PBEsol predicts that Fe3Co2Mn intermetallic (No. 164) (+0.5% isotropic strain within the (0001) plane) has a near-Fermi-level density of states (DOS, window half-width ≈ 0.2 eV) of 0.991 states/eV per atom, a spin polarization ratio near the Fermi energy of 29.86 %, a maximum local spin moment of 2.550 μ_B, a ΔE vs. the undeformed cell of 0.687 meV per atom and a mean in-plane stress σ_∥ (positive = tensile) of 2.078 GPa. r2SCAN+rVV10 predicts that C3GeSn4 (No. 156) (uniaxial strain ∥ [0001]: -0.75%) has a near-Fermi-level density of states (DOS, window half-width ≈ 0.2 eV) of 0.182 states/eV per atom. PBE predicts that CoAgAl2 intermetallic (No. 123) (-3% biaxial (001) strain at constant perpendicular cell length) has a near-Fermi-level density of states (DOS, window half-width ≈ 0.2 eV) of 0.372 states/eV per atom, a spin polarization ratio near the Fermi energy of 15.03 % and a maximum local spin moment of 0.422 μ_B. PBE predicts that δ-WN (P-6m2) has a near-Fermi-level density of states (DOS, window half-width ≈ 0.2 eV) of 0.517 states/eV per atom and a mean Fermi velocity ⟨v_F⟩ of 6.994 10⁵ m/s.